Si(100)-(2×1), with one NH2 and one H on each dimer, and every NH2 on the same side of the row, those unreacted Si-H bonds that were held in place (2 per cell) around the step N-H* + MoO2Cl2 → N-MoO2Cl* + HCl, 1.2 nm² cell by finite-field PBEsol (remark: not checked against measurements; each bond is taken as a local mode) → total IR intensity of their stretching modes before the reaction step (electric field normal to the surface) 35 km/mol